Simulation summary

Al0.867Mn0.133As (space group F-43m), random alloy; r2SCAN; mixing energy 22.6 meV/atom; interaction parameter 0.391 eV per shared site; net spin moment 0.27 μB/atom; density 3.82 g/cm³; volume above Vegard's law 0.1 %
Y₅Si₀.₇₅In₂.₂₅ (space group P6₃/mcm, hexagonal), chemically disordered alloy; r2SCAN; mixing energy 7.2 meV/atom; interaction parameter 0.102 eV per shared site; density 5.33 g/cm³; volume above Vegard's law -0.1 %